Computed values

Crystal	Case	Method	Remark	1σ scatter of initial-state O 1s core-level binding-energy shifts over 7 sites, each averaged over the O (excluding hydroxyl O) within 4 Å of the defect, with respect to the same atoms in the defect-free structure [eV]
a-InGaZnO (In:Ga:Zn = 5:1:6)	O vacancy holding two H (charge +2)	DFT (r2SCAN)	not checked against measurements; a learned potential made the glass; with the core hole its sign may differ; some sites include a lasting rearrangement of the glass	0.10